Calculated properties

Task: estimate the r²SCAN on HSE06 geometries result for the complex formed by a Ti-for-Al substitution and an O-for-N substitution in wurtzite AlN (charge -1, spin 3/2, about C1 symmetry, nucleus: Al with 4 N at 1.85 to 1.90 Å, 5.23 Å from the atom with the most spin).
Answer: quadrupole coupling eQVzz/h of ²⁷Al 2.43 MHz and net spin on the atom (in its Voronoi cell) 0.016 electrons

Q: What does r²SCAN+rVV10 give for a Si•(O₂Si) dangling bond near the Si(111)/SiO2 boundary (1.4 Å into the amorphous SiO2 from interface 1, total charge 0, reaction: Si-H + HF → Si-F + H2) (remark: one path at one site in one model; not checked against measurements)?
A: The forward barrier is 0.98 eV.

Task: estimate the r²SCAN + T-matrix and Boltzmann transport result for a H-for-N substitution in beta-Si3N4 (H_N on the 2c site (3-fold axis), q = -2, relaxed to H_i beside V_N, phonon–carrier scattering neglected, 1e20 cm^-3) (remark: this method missed its lab check on dopants that give free carriers; the defect's scattering is probably a little low; this method makes the pure crystal's conductivity far too high).
Answer: mean phonon-defect scattering rate from the force-constant change alone (2 THz) 1.4 ns⁻¹, mean phonon-defect scattering rate from the force-constant change alone (3 THz) 15 ns⁻¹, mean phonon-defect scattering rate from the force-constant change alone (4 THz) 130 ns⁻¹, mean phonon-defect scattering rate from the force-constant change alone (6 THz) 110 ns⁻¹, mean phonon-defect scattering rate from the force-constant change alone (8 THz) 140 ns⁻¹ and mean phonon-defect scattering rate from the force-constant change alone (12 THz) 140 ns⁻¹

Task: estimate the binary-encounter-Bethe (BEB) theory on G0W0 levels//ωB97X-D3(BJ) result for gaseous GeH(SiH3) (name: hydrido(silyl)germanium) (remark: not checked against measurements).
Answer: electron energy at the peak of the ionization cross section 52 eV

Task: estimate the HSE06 (partly with r²SCAN force constants) + T-matrix and Boltzmann transport result for a K-for-Zn substitution in B4 ZnO (charge state -1, free-carrier scattering neglected, defect concentration 1 × 10²⁰ cm⁻³) (remark: the same calculation in r2SCAN missed its lab check on dopants that give free carriers; the defect's scattering is probably a little low).
Answer: lattice thermal conductivity at 300 K (perpendicular to c) 34.4 W/(m K) and lattice thermal conductivity at 300 K (along c) 35.3 W/(m K)

Task: estimate the r²SCAN+rVV10 result for the reaction Pd* + 2 Cl* + HNMe2(g) → Pd vacancy + PdCl(NMe2)(g) + HCl(g) at a top Pd atom (originally bonded to 4 Cl) on (110) surface of α-PdCl2 (A = 1.55 nm² per surface cell) (remark: this method missed its lab check on which materials etch; another spin state is close in energy).
Answer: overall reaction energy per atom removed 5.34 eV

Q: What does rev-vdW-DF2 give for an ordered monolayer of the alcohol C18H38O (R-OH → RO* + ½ H2, R = octadecyl) on (0001) face of bare cobalt (packing density 5.44 molecules/nm², 2 per supercell) (remark: this kind of calculation missed its lab check; such changes were mostly too negative)?
A: The change in work function on coating is -2.05 eV.

Task: estimate the DFT (r2SCAN) result for interstitial Ga in zinc-blende GaP (F-43m) (net spin 0 μB at charge +1 and 1 μB at charge 0) (remark: one charge is never the lowest (negative U); such values missed their lab check).
Answer: relaxation energy (charge +1, from the geometry of charge 0) 0.99 eV

Task: estimate the r²SCAN ΔSCF result for the complex formed by a vacancy on the As sublattice and a Ga-on-As antisite defect in zinc blende GaAs (F-43m) (charge +1, atom: As with 4 Ga at 2.41 to 2.50 Å, 4.6 Å from the defect) (remark: such values missed their lab check; one k-point can split like atoms by about 0.3 eV).
Answer: core-level As 3d binding-energy shift (relative to the perfect crystal) 0.32 eV, initial-state part of the As 3d shift (relative to the perfect crystal) 0.37 eV and final-state (screening) part of the As 3d shift (relative to the perfect crystal) -0.05 eV

Task: estimate the DD-PBE0 on r²SCAN+rVV10 geometries result for the 8-formula-unit BaTiO3 perovskite supercell with 1 Na substituted for Ba and 1 Nb for Ti (SG R3m, 1 SQS cell, unstressed) (remark: not checked against measurements).
Answer: calculated band gap 3.63 eV

Task: estimate the DFT (r2SCAN) result for an ordered alloy with Te on 1 of 8 P sites in InP (F-43m) (neutral In8P7Te cell of symmetry F-43m, in tension along [111], other stresses relaxed).
Answer: volume change (at 1% tensile strain) 0.4 %, volume change (at 2.5% tensile strain) 1.0 %, volume change (at 5% tensile strain) 2.2 %, volume change (at 7.5% tensile strain) 3.5 %, volume change (at 10% tensile strain) 5.1 % and volume change (at 12.5% tensile strain) 6.7 %

Q: What does ωB97X-D3(BJ) give for the transition state for the gas-phase ligand-exchange reaction AlH(CH3)Cl + SiH4 → AlH2Cl + SiH3CH3 (reaction path with 2S+1 = 1)?
A: The Al-C distance (breaking bond) is 2.06 Å, the Al-C Mayer bond order (breaking bond) is 0.66, the Si-H distance (breaking bond) is 1.70 Å, the Si-H Mayer bond order (breaking bond) is 0.44, the Al-H distance (forming bond) is 1.65 Å and the Al-H Mayer bond order (forming bond) is 0.47.

Task: estimate the r²SCAN+rVV10 result for a free-standing (111) slab of polar orthorhombic (Pca21) Hf0.5Zr0.5O2 with 6 cation layers (polar axis c, Hf and Zr in alternate planes, with 1 × (OH⁻ added on the positive face and H⁺ added on the negative face), doped with 2 N for O and 1 O vacancy per 45 Å² cell, dopants in the outermost cation layer at the polarization's positive face) (remark: not checked against measurements; includes a lasting rearrangement of the host).
Answer: mean number of cations bound to N 4, mean bond length of N 2.140 Å, mean Bader charge of N -1.68 e, mean number of cations bound to NH 3, mean bond length of NH 2.26 Å and mean Bader charge of NH -1.23 e

Task: estimate the binary-encounter-Bethe (BEB) theory on G0W0 levels//ωB97X-D3(BJ) result for gaseous CrO2(OH)2 (name: dihydroxodioxochromium) (remark: not checked against measurements).
Answer: electron-impact ionization rate coefficient (Maxwellian electrons, kT = 2 eV) 8.7e-17 m³/s, electron-impact ionization rate coefficient (Maxwellian electrons, kT = 3 eV) 1e-15 m³/s, electron-impact ionization rate coefficient (Maxwellian electrons, kT = 5 eV) 8.7e-15 m³/s and electron-impact ionization rate coefficient (Maxwellian electrons, kT = 10 eV) 5.5e-14 m³/s

Q: What does PW6B95-D3(BJ)//ωB97X-D3(BJ) give for an intermediate of the gas-phase ligand exchange PtH(CH3)(cod) + SiH4 → PtH2(cod) + SiH3CH3 (singlet, whose only reacting bonds are the old Pt-C and the new Pt-H; cod: 1,5-cyclooctadiene) (remark: not checked against measurements)?
A: The enthalpy at 298 K relative to the separated reactants is -5.8 kJ/mol.

Task: estimate the PBEsol on rescaled r²SCAN geometries result for B at a vacancy trap on the C sublattice of tetragonal Ti2CN (I41/amd) (B coordinated by 6 Ti) (remark: not checked against measurements; the lone vacancy reconstructs, with one N atom moved from its own site to a site of C).
Answer: binding energy of interstitial B to the vacancy (positive if they attract, without zero-point energy) 3.25 eV and binding energy of interstitial B to the vacancy (positive if they attract, with zero-point energy from r2SCAN) 3.27 eV

Task: estimate the PBEsol on r²SCAN geometries result for dissolved Ta in TiB2 (P6/mmm) (rich limits set by the pure elements or spontaneous vacancies, ignoring other compounds) (remark: the same calculation in r2SCAN missed its lab check; may not be converged with the cell's size; this route is in doubt).
Answer: equilibrium activation energy of diffusion by Ti vacancies, from its most stable site (Ti-rich) 13.09 eV and equilibrium activation energy of diffusion by Ti vacancies, from its most stable site (B-rich) 9.70 eV

Q: What does r²SCAN+rVV10//rev-vdW-DF2 give for the reaction Hf(NH3)Cp2Cl2* → Hf(NH2)Cp2Cl2* + H* on Hf/N-terminated HfN(100) (remark: the same calculation in rev-vdW-DF2 missed its lab check; the barrier may be far too high, as the path may not begin at the reactant's lowest pose; only an estimate, as no saddle converged)?
A: The activation barrier from the adsorbed reactant is 0.52 eV.

Q: What does HSE06-D3(BJ)//r²SCAN+rVV10 with a CCSD(T) cluster correction give for the etch step (*C)3CF + F(g) → (*C)2CF2 + *C• (F• breaking the C-C back bond) on C(111):F diamond surface, one F per top C atom (A = 0.88 nm² per surface cell) (remark: not checked against measurements; its electronic state is in doubt)?
A: The reaction energy (from the separated reactants to the product) is 4.94 eV.

Q: What does DFT-PBEsol give for the band of the antisymmetric Mo-Cl stretch of Cl bonded to Mo (the lower in wavenumber of 2 such; one mode per cell) at the reacting site after the step O-MoCl4* + SiH4 → O-MoHCl3* + SiH3Cl (earlier: MoCl5 binds at O-H and loses Cl as HCl) on low-cristobalite SiO2(101) (single-silanol coverage: 4.9 nm⁻²) (A_cell = 1.6 nm²) (remark: not checked against measurements; the product may have lower forms; less sure, as it couples to atoms that were held)?
A: The infrared intensity (per cell, field normal to the surface) is 0.0 km/mol.

Task: estimate the RPBE + harmonic transition-state theory result for diffusion of interstitial Cl in cubic Fe (Im-3m) (ferromagnetic state, at 1 bar HCl and 1 bar H2, dilute-solution approximation, ignoring compound formation) (remark: not checked against measurements; the small cell strains the interstitial, raising its energy; the small cell strains the saddle, raising its energy).
Answer: log10 of the permeability in atoms/(m s) (100 °C) -62.5, log10 of the permeability in atoms/(m s) (400 °C) -27.0 and log10 of the permeability in atoms/(m s) (800 °C) -10.4

Task: estimate the r²SCAN on HSE06 geometries result for Cr on La's site in hexagonal La2O3 (P-3m1) (charge +1, spin 1, about C3v symmetry, nucleus: La with 7 O at 2.33 to 2.69 Å, 3.38 Å from the atom with the most spin, mean of 3 alike).
Answer: net spin on the atom (in its Voronoi cell) 0.004 electrons

Q: What does RPBE ΔSCF on r²SCAN+rVV10 geometries give for an N atom (bonded to 2 C and Si, and to Pt of the surface) of intact adsorbed SiMe3(NMe2) on bare Pt(111) (coverage 0.94 per nm²) (remark: its lab check passed, but had no case like this)?
A: The core-level N 1s binding energy (from the Fermi level, calibrated to one measured line) is 398.92 eV.

Task: estimate the DFT (r2SCAN) result for Zr on Hf's site next to Zr on Hf's site in monoclinic HfO2 (P21/c) (charge 0).
Answer: Bader charge of O (mean over 2 atoms 1.3 Å from the defect's centre) -1.36 e, Bader charge of O (mean over 2 atoms 2.8 Å from the defect's centre) -1.29 e, Bader charge of O (mean over 2 atoms 2.9 Å from the defect's centre) -1.35 e, Bader charge of O (mean over 2 atoms 3.1 Å from the defect's centre) -1.35 e, Bader charge of O (mean over 2 atoms 3.3 Å from the defect's centre) -1.30 e and Bader charge of O (mean over 2 atoms 3.9 Å from the defect's centre) -1.30 e

Q: What does r²SCAN on HSE06 geometries give for Al on Si's site next to P on Si's site in ZrSiO4 (I41/amd) (charge +1, spin 1/2, about Cs symmetry, nucleus: Zr with 8 O at 2.07 to 2.30 Å, 2.23 Å from the atom with the most spin) (remark: the isotropic part lacks core polarization; in a test radical the isotropic part was over 25% off the all-electron value)?
A: The axial ⁹¹Zr hyperfine coupling b (A∥ = a + 2b) is 0.53 MHz.

Q: What does r²SCAN+rVV10 give for a free-standing (210) film of 8 cation layers cut from antipolar orthorhombic (Pbca) ZrO2 (indexed on a 10.1 × 5.3 × 5.1 Å cell, with 6 H2O taken up on each face per 74 Å² cell) (remark: not checked against measurements)?
A: The change from the bulk in the spacing between cation layers 1 and 2 (counted from the surface, mean of both faces) is 2.8 %, the change from the bulk in the spacing between cation layers 2 and 3 (counted from the surface, mean of both faces) is -1.5 %, the change from the bulk in the spacing between cation layers 3 and 4 (counted from the surface, mean of both faces) is 1.7 % and the change from the bulk in the spacing between cation layers 4 and 5 (counted from the surface, mean of both faces) is -0.7 %.

Task: estimate the LAK with a full core hole on r²SCAN geometries result for an O atom (neighbours Ga at 1.87 Å (which has 5 O), Ga at 1.97 Å (4 O), In at 2.03 Å (6 O); 3.56 Å from the defect) at an O vacancy (charge 0; the missing O was bonded to 4 Ga; nearest metals Ga at 1.9 Å, Ga at 1.9 Å, Ga at 2.4 Å, Ga at 2.8 Å and Ga at 3.1 Å) in non-crystalline In-Ga oxide of metal composition In:Ga = 1:5 (1 eV broadening applied, energy calibrant: measured ZnO peak) (remark: such values missed their lab check; a learned potential made the glass; includes a lasting rearrangement of the glass).
Answer: onset of the O K-edge absorption (where the cross-section reaches 0.25 Mb) 531.60 eV, centroid of the O K-edge absorption (over 528 to 548 eV) 538.87 eV, peak energy of the O K-edge absorption (1st of 3 peaks) 533.4 eV, peak energy of the O K-edge absorption (2nd of 3 peaks) 535.2 eV and peak energy of the O K-edge absorption (3rd of 3 peaks) 541.2 eV

Task: estimate the harmonic transition-state theory on RPBE//rev-vdW-DF2 result for the Langmuir-Hinshelwood step hfac* + NH3* → Hhfac* + NH2* on Ir(100) (Hhfac: hexafluoroacetylacetone (enol), hfac: hexafluoroacetylacetonate).
Answer: log10 of the backward rate constant in s⁻¹ (300 °C, per site at unit coverages) 4.9

Task: estimate the HSE06-D3(BJ)//r²SCAN+rVV10 result for the reaction O-H* + Mn(iPr-amd)2 → O-Mn(iPr-amd)* + HiPr-amd (first ligand exchange; iPr-amd = N,N'-diisopropylacetamidinato) on hydroxylated (0001) surface of α-Al2O3 with a bridging OH density of 15.3 nm⁻² (lateral cell area of 1.37 nm²) (remark: not checked against measurements; a bond of the adsorbed molecule has already changed).
Answer: adsorption energy before reaction (negative if bound) -1.63 eV

Task: estimate the DFT (r2SCAN) result for the complex formed by a H interstitial defect and a Fe-for-Ga substitution in wurtzite GaN (P63mc) (spin magnetic moments of 5 and 4 μB in charge states +1 and 0, respectively, metastable in charge state 0) (remark: such energies were too low in their lab check).
Answer: vertical emission energy if radiative (electron capture at charge +1) 0.34 eV, vertical photoionization energy (electron release from charge 0) 1.82 eV, vertical emission energy if radiative (hole capture at charge 0) 0.55 eV and vertical photoionization energy (hole release from charge +1) 2.03 eV

Q: What does RPBE//rev-vdW-DF2 give for the decomposition of N2O* to NO* + N* over Ru(0001) in the presence of coadsorbed cyclopentadienyl (Cp) at 1.9 nm⁻² (lateral cell area: 1.59 nm²) (remark: the clean surface's value is doubtful; the clean surface's cell may differ in width)?
A: The energy of the transition state less that on the clean surface, both relative to the gas is -0.06 eV.

Q: What does r²SCAN+rVV10//rev-vdW-DF2 give for N2H4 adsorbed on Rh(111) with a precoverage of 9.9 CO nm⁻² (lateral cell area: 1.01 nm²) (remark: the same calculation in rev-vdW-DF2 missed its lab check on clean surfaces; the slab's lower magnetic state isn't used)?
A: The adsorption energy (negative if bound) is -2.40 eV and the change in adsorption energy from the clean surface (positive if weaker) is -0.64 eV.